Simulation summary

According to r2SCAN+rVV10, Sb4SiTe7 (P-3m1, No. 164) has a ∂E_g/∂p of -223 meV/GPa, a theoretical volumetric deformation potential of the energy gap of 6.83 eV, a theoretical V(∂E_g^dir/∂V) of 6.83 eV and a bulk modulus B of 30.6 GPa. According to DFT-r2SCAN, Ba6PdPt (P-31c) has a nearest-neighbour bond length d(Ba–Pt) of 3.16 Å and a nearest-neighbour bond length d(Ba–Pd) of 3.21 Å. According to DFT-r2SCAN, YMg5 (P-62m, No. 189) has an interband part of Im ε(ω) at a photon energy of 3 eV of 7.6 and an interband part of Im ε(ω) at a photon energy of 5 eV of 1.9. According to DFT-r2SCAN, Sc3CrGa3Ge2 (P-62m, No. 189) has an on-site magnetic moment m_Sc of 0.00 μB.